Simulation summary

Formula & Symmetry & System & Functional & Remark & Result \\
\hline
Os2Al3 & I4/mmm & free-standing [100] NW (diameter 0.63 nm), 7 atoms per unit cell, composition Al4Os3, competing magnetic state with local moments up to 0.44 μ_B summing to 0.61 μ_B & r²SCAN & magnetic here, unlike the bulk, perhaps spuriously; functionals differ widely on its moments & relative energy per 7-atom cell (above its spin state with moments of up to 0.43 μB that sum to 0.61 μB) 0.00 eV \\
Si(110):F (1 F per top Si) & - & etch step Cl2(g) → Cl (on a further Si and its neighbour Si) + Cl (on the site's own Si), with the surface's Si-Si parted (the first reaction of Cl2 near the Si-Si chain bond of (*Si)(*SiF)2SiF), 1.25 nm² slab model & transition-state theory on r2SCAN+rVV10 & this method missed its lab check on barriers; a higher saddle may lie on the way; another bond may react more easily & log10 of the rate of crossing the barrier in s⁻¹ (from the gas at 1 Torr, per free site, 25 °C) -5.7; log10 of the rate of crossing the barrier in s⁻¹ (from the gas at 1 Torr, per free site, 250 °C) -2.3; log10 of the rate of crossing the barrier in s⁻¹ (from the gas at 1 Torr, per free site, 600 °C) -0.4; log10 of the rate constant of crossing the barrier in s⁻¹ (from the adsorbed state, 25 °C) -0.1; log10 of the rate constant of crossing the barrier in s⁻¹ (from the adsorbed state, 250 °C) 4.9; log10 of the rate constant of crossing the barrier in s⁻¹ (from the adsorbed state, 600 °C) 7.5 \\
clean (100) surface of HfN & - & removal of one surface atom as Hf(g), A = 0.81 nm² per surface cell & RPBE//r2SCAN+rVV10 & not checked against measurements; an upper bound & removal energy (at the easiest site found, with any ligands taken from the surface) 7.59 eV \\
MoP & P-6m2 & suspended (11-20)-oriented film, 1.13 nm in thickness,, slab of 7 atomic layers, ordered O adlayer (5.6 atoms/nm²) on the top surface, 300 K, transport along [1-100] & r²SCAN & not checked against measurements; magnetic here, unlike the bulk, perhaps spuriously; functionals differ widely on its moments & ballistic conductance per width (Fermi level shifted by -0.2 eV) 4.29 G₀/nm; ballistic conductance per width (Fermi level shifted by -0.1 eV) 3.96 G₀/nm; ballistic conductance per width (Fermi level shifted by +0.1 eV) 4.42 G₀/nm; ballistic conductance per width (Fermi level shifted by +0.2 eV) 3.98 G₀/nm \\